Compound, Space group, System, Method, Remark, Result
RbNiCl3, P63/mmc, "neutral Cl vacancy, 30-atom cell", r2SCAN meta-GGA, -, total spin magnetic moment of the cell 11 μ_B; highest spin moment of any atom 1.576 μ_B
Ni2In3, No. 164, "(10-10) slab, 7.5 Å film", DFT (PBE), -, density of states N(E) averaged over approximately E_F ± 0.2 eV 0.489 states/eV per atom
Ta2SiS2, No. 166, "2D sheet, 1 layer", PBE+D3(BJ), -, work function 5.0 eV
Sr2HfO4, No. 55, "(010) slab, 15.5 Å film", PBE0@PBE, -, computed E_g 5.0 eV
Hf2ZrS4TeSe, No. 8, -, PBE+D3(BJ), -, formation enthalpy -1.5 eV per atom
TiS2, P-3m1, "sheet, 1 layer", DFT (PBE), doubtful, density of states N(E) averaged over approximately E_F ± 0.2 eV 0.149 states/eV per atom
KRbNiO2, No. 63, -, DFT (PBE), -, G_H 12.68 GPa; Hill Young's modulus E_H 32.62 GPa; maximum phonon frequency at Γ (simulation cell) 807.1 cm^-1; highest spin moment of any atom 1.182 μ_B; formation energy referenced to the I4/mmm phases of Rb2NiO2 and K2NiO2 6.246 meV atom⁻¹; Poisson's ratio from the Hill-averaged bulk and shear moduli 0.286
TiTa2NbCo8, No. 156, "aluminum substitutional on cobalt (Al_Co) (site 1 of 4), 4.17% Al", DFT (PBEsol), -, unit-cell parameter a 4.710 Å; c-axis lattice parameter 7.598 Å; mean distance between the dopant and its 6 nearest neighbours 2.382 Å; atomic volume change ΔΩ/Ω_0 0.796 %
B20 RuGe, No. 198, "(001) slab, 9.7 Å film", HSE03, -, work function 4.6 eV
Ba2RuNbO6, P4/mmm, -, MACE-MPA-0 (machine-learned potential), -, mean atomic volume 14 Å³ per atom
RbCd4As3, No. 12, -, DFT (PBE), -, unit-cell parameter a 7.898 Å; unit cell dimension b 4.565 Å; c-axis lattice parameter 12.80 Å; mass density 5.586 g/cm³; average nearest-neighbor distance 2.827 Å; average distance from As to its 4 nearest neighbors 2.758 Å
CoCrS2Br2, -, "neutral cobalt vacancy (V_Co) in a sheet, 36-atom cell", HSE06 hybrid DFT, doubtful, total spin magnetic moment of the cell 15 μ_B